We ran PBEsol ΔSCF on r²SCAN+rVV10 geometries on an O atom (bonded to Mo; accepting an H bond from O) of intact adsorbed MoOCl4 on hydroxylated α-Al2O3(0001), with 15.3 bridging OH per nm² (coverage 0.73 per nm²) (remark: not checked against measurements; a bond of the surface opens; less sure, as electrons probably drifted into a level that the hole pulls down) and found that its O 1s XPS chemical shift referenced to the O atom bonded to Mo in the free MoOCl4 molecule is -3.41 eV.